Within PBEsol, the (10-11) surface of GeSb2Te4 in R-3m (7.3 Å film) is found to have an average DOS within approximately ±0.2 eV of the Fermi level of 0.486 states/eV per atom.
Within PBE, a (10-10) slab of Sc2Al (film thickness ~13 Å) is found to have an average DOS within approximately ±0.2 eV of the Fermi level of 1.003 states/eV per atom.
V2CP MAX phase(11-20) in No. 194 (4.6 Å thick) was studied in PBEsol, where its average DOS within approximately ±0.2 eV of the Fermi level equals 0.820 states/eV per atom.
Within LDA, Ni2ZnCu in No. 225 (remark: doubtful) is found to have an average DOS within approximately ±0.2 eV of the Fermi level of 0.265 states/eV per atom.
The (001) surface of PdSn4 in Ccce (6.5 Å film) was studied in r2SCAN (remark: doubtful), where its average DOS within approximately ±0.2 eV of the Fermi level equals 0.480 states/eV per atom.
Within LDA, NbVC in No. 156 is found to have an average DOS within approximately ±0.2 eV of the Fermi level of 0.643 states/eV per atom and an average v_F of 2.293 10⁵ m/s.
Within PBE, CoNi2Si6(11-20) in No. 164 (7.5 Å thick) (remark: doubtful) is found to have an average DOS within approximately ±0.2 eV of the Fermi level of 0.240 states/eV per atom.
Within PBEsol, the (11-20) surface of MoSiC2 in R3m (9.3 Å film) is found to have an average DOS within approximately ±0.2 eV of the Fermi level of 0.458 states/eV per atom.
rutile molybdenum dioxide was studied in LDA, where its average DOS within approximately ±0.2 eV of the Fermi level equals 0.850 states/eV per atom, its spin polarisation of the electronic states near the Fermi level equals 27.99 % and its max. atomic spin moment m_s equals 1.245 Bohr magnetons.
MnP-type palladium monosilicide(0 1 0) (10.4 Å thick) was studied in PBEsol, where its average DOS within approximately ±0.2 eV of the Fermi level equals 0.339 states/eV per atom.
Within PBEsol, the (010) surface of Pd3P in Pnma (11.1 Å film) is found to have an average DOS within approximately ±0.2 eV of the Fermi level of 0.356 states/eV per atom.
Within revPBE, AgAuSn(1 0 0) in No. 107 (9.2 Å thick) (remark: doubtful) is found to have an average DOS within approximately ±0.2 eV of the Fermi level of 0.334 states/eV per atom.
Within PBE, Li5Mg(10-10) in No. 189 (18.3 Å thick) is found to have an average DOS within approximately ±0.2 eV of the Fermi level of 0.499 states/eV per atom.
Within r2SCAN, Sc3RuC4(1 0 0) in No. 71 (4.9 Å thick) is found to have an average DOS within approximately ±0.2 eV of the Fermi level of 0.686 states/eV per atom.
Within PBE, the (100) surface of BaPb in Cmcm (10.6 Å film) is found to have an average DOS within approximately ±0.2 eV of the Fermi level of 0.928 states/eV per atom.
A (110) film of ScTaGaAl (about 7 Å thick (on the ordered crystal's own axes), with In for the outermost Al) was studied in PBEsol, where its average DOS within approximately ±0.2 eV of the Fermi level equals 0.893 states/eV per atom.
A (100) slab of calcium diazenide (ca. 9 Å thick, outermost calcium exchanged for strontium) was studied in LDA, where its average DOS within approximately ±0.2 eV of the Fermi level equals 0.567 states/eV per atom.
Within r2SCAN, Ge3Si2C(0 1 0) in No. 8 (5.4 Å thick) is found to have an average DOS within approximately ±0.2 eV of the Fermi level of 0.355 states/eV per atom.
Within revPBE, NiTeSe(11-20) in No. 156 (9.3 Å thick) is found to have an average DOS within approximately ±0.2 eV of the Fermi level of 0.608 states/eV per atom.
The (11-20) surface of NbP in P-6m2 (9.9 Å film) was studied in MS2, where its average DOS within approximately ±0.2 eV of the Fermi level equals 0.527 states/eV per atom.
PdNiSi2(0 1 0) in No. 11 (6.7 Å thick) was studied in r2SCAN, where its average DOS within approximately ±0.2 eV of the Fermi level equals 0.380 states/eV per atom.
The (110) surface of L10 NiPt in P4/mmm (11.4 Å film) was studied in PBEsol, where its average DOS within approximately ±0.2 eV of the Fermi level equals 1.497 states/eV per atom, its spin polarisation of the electronic states near the Fermi level equals -55.92 % and its max. atomic spin moment m_s equals 0.819 Bohr magnetons.
Within r2SCAN, the (111) surface of NiSi2 in Fm-3m (9.3 Å film) is found to have an average DOS within approximately ±0.2 eV of the Fermi level of 0.280 states/eV per atom.
A (001) slab of tantalum metal (ca. 10 Å thick, outermost tantalum exchanged for titanium) was studied in PBE, where its average DOS within approximately ±0.2 eV of the Fermi level equals 1.389 states/eV per atom.
body-centered cubic molybdenum(1 1 0) (4.4 Å thick) was studied in r2SCAN, where its average DOS within approximately ±0.2 eV of the Fermi level equals 0.962 states/eV per atom.
A (10-10) film of Ta2NbN3 (about 14 Å thick (on the ordered crystal's own axes)) was studied in LDA, where its average DOS within approximately ±0.2 eV of the Fermi level equals 0.404 states/eV per atom.
Within LDA, PtPdSi2(0 1 0) in No. 26 (6.1 Å thick) is found to have an average DOS within approximately ±0.2 eV of the Fermi level of 0.465 states/eV per atom.
Within SCAN, 1T-TaS2 in P-3m1 is found to have an average DOS within approximately ±0.2 eV of the Fermi level of 0.507 states/eV per atom and an average v_F of 5.296 10⁵ m/s.
Within AM05, AgInBi in No. 44 is found to have an average DOS within approximately ±0.2 eV of the Fermi level of 0.427 states/eV per atom and an average v_F of 9.467 10⁵ m/s.
PdNiGe2 in No. 26 was studied in r2SCAN, where its average DOS within approximately ±0.2 eV of the Fermi level equals 0.296 states/eV per atom.
A (111) slab of MnNi3 (ca. 8 Å thick, outermost nickel exchanged for cobalt) was studied in WC, where its average DOS within approximately ±0.2 eV of the Fermi level equals 1.224 states/eV per atom, its spin polarisation of the electronic states near the Fermi level equals -28.61 % and its max. atomic spin moment m_s equals 3.389 Bohr magnetons.
Within r2SCAN, arsenopyrite-type cobalt diantimonide(0 0 1) (5.8 Å thick) is found to have an average DOS within approximately ±0.2 eV of the Fermi level of 0.500 states/eV per atom.